| Crystal | Space group | Method | Enthalpy of formation [eV/atom] |
|---|---|---|---|
| monoclinic Cs₂Tl₂Pb | C2/c, monoclinic | DFT-r2SCAN | -0.24 |
| Ca4LaO4N | I4/m | DFT-HSE06 | -2.62 |
| tetragonal Ta₄HgTe₂ | I4/mmm, tetragonal | DFT-r2SCAN | -0.21 |
| orthorhombic Ni₃SnBi | Pnma, orthorhombic | r2SCAN+rVV10 | -0.06 |